A-type La$_2$O$_3$, Hf–Y defect pair ($\mathrm{Hf_{La}}$–$\mathrm{Y_{La}}$), charge 0, spin 1/2, about C1 symmetry, nucleus: La with 7 O at 2.34 to 2.67 Å, 6.59 Å from the atom with the most spin by HSE06 (remark: the isotropic part lacks core polarization) => smallest-magnitude principal value of the ¹³⁹La hyperfine tensor 18.2 MHz, lanthanum-139 principal hyperfine constant A$_2$ (second largest in magnitude) 19.3 MHz, principal ¹³⁹La hyperfine coupling of largest magnitude 19.8 MHz
baddeleyite-type HfO$_2$, La–S defect pair ($\mathrm{La_{Hf}}$–$\mathrm{S_{O}}$), charge 0, spin 1/2, on the O site with 3 Hf at a mean 2.08 Å, about C1 symmetry, nucleus: La with 6 O at 2.24 to 2.45 Å and 1 S at 2.94 Å, part of the defect, 2.94 Å from the atom with the most spin by HSE06 (remark: this charge is never the stable one; the isotropic part lacks core polarization) => smallest-magnitude principal value of the ¹³⁹La hyperfine tensor 32.2 MHz, lanthanum-139 principal hyperfine constant A$_2$ (second largest in magnitude) 32.6 MHz, principal ¹³⁹La hyperfine coupling of largest magnitude 81.0 MHz